Calculated properties

Nb2Ru2SbAs (Pm, monoclinic); r2SCAN with spin–orbit coupling; valence spin splitting: 0.00 meV; valence spin splitting coefficient α: 0.06 eV Å; conduction spin splitting: 0.00 meV
Ag2VF7 (C2/c); r²SCAN; formation energy: -2.22 eV/atom